interface between ScPd$_3$ and SiGe(001) by r2SCAN meta-GGA -> specific interface energy γ$_i$ 0.04 J/m^2
interface between LaZn$_5$ and GaN(0001) by r2SCAN meta-GGA -> specific interface energy γ$_i$ 1.03 J/m^2
interface between AuGa and O-terminated diamond(111) by r2SCAN meta-GGA -> specific interface energy γ$_i$ -3.36 J/m^2
interface between V$_3$Pd and CdS(0001) by r2SCAN meta-GGA -> specific interface energy γ$_i$ -0.05 J/m^2